Simulation summary

IrPtGe2 (Pmn21), (100) surface, 7.4 Å film | DFT-PBEsol | surface formation energy 1.78 J m-2
beta-HgS (F-43m), (110) surface, 6.2 Å film | DFT-PBE | surface formation energy 0.21 J m-2
CuP2 (P21/c), (001) surface, 6.8 Å film | DFT-PBEsol | surface formation energy 1.36 J m-2
rocksalt YSe (#225), (001) facet, 17.1 Å thick | DFT-PBEsol | surface formation energy 0.53 J m-2